hexagonal ruthenium (P63/mmc, hexagonal), B-H pair (interstitial B and interstitial H), supercell: 96 sites, separation: 4.26 Å, shared host neighbors: none, Ru neighbors: 6 for B, 6 for H / r2SCAN meta-GGA / V_rel(pair) − ΣV_rel(isolated defects): -0.1 Å3 / greatest distance moved by a host atom: 0.13 Å / Bader charge on B: -0.05 e / nearest B–Ru separation: 2.02 Å / Bader charge on H: -0.20 e / nearest H–Ru separation: 1.92 Å